Ag2CdSiTe4 (space group No. 121) by DFT-LDA (remark: doubtful: the gap is so narrow that the bands may be crossed or inverted) -> calculated lowest direct band-gap energy E_dir 0.122 eV
chalcopyrite magnesium silicon nitride (space group No. 122), +1.5% uniaxial strain along [110] by PET-OMat-S (machine-learned potential) -> total energy per atom referenced to zero strain 1.541 meV atom⁻¹, uniaxial stress σ (positive in tension) 2.953 GPa